Simulation summary

crystal & symmetry & case & method & result \\
\hline
BaMg2InGa & I4mm, tetragonal & neutral Ba-on-Mg antisite, 25-atom host supercell, chemical potentials taken from the elemental phases & PBEsol & E_f 1.1 eV \\
In3Se2S2 & C2/m & (110) surface, 11.1 Å film & PBEsol & mean density of states in a window of roughly ±0.2 eV centred on E_F 0.239 states/eV per atom \\
TaMoN & P4/nmm & Sb substituting for Mo, 1 in 8 & PBEsol & mean density of states in a window of roughly ±0.4 eV centred on E_F 0.300 states/eV per atom \\
CaRhAl5 & P4/mmm & - & TM & mean density of states in a window of roughly ±0.4 eV centred on E_F 0.355 states/eV per atom \\